thoreaulite (SnTa2O6), indium substitutional on tin (In_Sn) by DFT-HSE06 -> (1+/0) defect level above the top of the valence band 1.00 eV, donor ionization energy (1+/0) 2.03 eV, acceptor ionization energy (0/1-) 1.39 eV, (0/1-) defect level below the bottom of the conduction band 1.64 eV
CaF2 in Pnma, F vacancy, site 4c at 0.48 0.25 0.84, in the growth that favours it most by r²SCAN with HSE06 band edges -> defect formation energy with E_F halfway between the VBM and CBM -1.68 eV